Compound; Symmetry; Case; Functional; Result; observed
LaNi₂Ge₂; I4/mmm; (100) surface plane, 8.3 Å film; DFT-PBEsol; D(E) averaged from about 0.2 eV below to about 0.2 eV above EF 0.649 states/eV per atom; -
MoN; P6₃/mmc; (101̄0) surface plane, 4.9 Å film; r2SCAN+rVV10; work function 4.52 eV; MoN (phase not stated): work function = 5.33 eV (capacitor top electrode material)